DFT results

1. Ba5Sn4O13 (I4/mmm): DFT-r2SCAN volume 14.8 Å³ per atom
2. Na11Nb4O16 (C2/m): DFT-r2SCAN (remark: the magnetic order is undecided) net magnetic moment 0.03 μB per atom
3. tetragonal CsBa2Nb3O10 (cesium barium niobium oxide) (P4/mmm): DFT-r2SCAN mean surface energy of the equilibrium shape 0.47 J/m², share of the equilibrium shape on its main form of face 60 %, flatness of the equilibrium shape 3.01, elongation of the equilibrium shape 1, sphericity of the equilibrium shape 0.74, formation energy of a 5 nm particle -2.978 eV per atom
4. triclinic Ba5TaMo4O9F21 (P1): DFT-r2SCAN bulk modulus 38 GPa
5. orthorhombic In(SeH)Se (Pna2_1): r2SCANh net magnetic moment 0.00 μB per atom
6. CdBe4PoTe4 (Imm2): r2SCAN+rVV10 calculated band gap 1.41 eV
7. monoclinic Y3W2SbO12 (Pc): DFT-r2SCAN formation energy -2.92 eV per atom
8. monoclinic LuAg4Sc3S8 (lutetium silver scandium sulfide) (Pm): DFT-r2SCAN formation energy -1.44 eV per atom
9. monoclinic Tl2Nb4O11 (thallium niobium oxide) (C2): r2SCAN+rVV10 density 6.14 g/cm³, energy above competing phases 32 meV/atom, cohesive energy 6.29 eV/atom
10. orthorhombic La2LuGa4AlO12 (Ibca): DFT-HSE06 calculated band gap 5.13 eV
11. beta″-MgAl3(221) surface: DFT-r2SCAN work function 3.90 eV
12. Pd4GaAl3 (R3): DFT-r2SCAN formation energy -0.86 eV per atom
13. tetragonal Ba-Pd-Pt-In compound BaPdPtIn2 (P4/nmm): RPBE (remark: +0.63 eV on another face) adsorption energy of O less that of CO by RPBE 0.94 eV
14. Sr5CaIr4O18 (Pc): DFT-r2SCAN shear modulus 25 GPa, Young's modulus 62 GPa
15. CaBe11Se12 (R-3c): DFT-HSE06 calculated band gap 2.94 eV
16. orthorhombic CrAsO4 (chromium(III) arsenate) (Imma): DFT-HSE06 (remark: the magnetic order is undecided) largest atomic moment 2.46 μB, magnetisation 0.15 T, lead of parallel spins over the best other order -3 meV per magnetic atom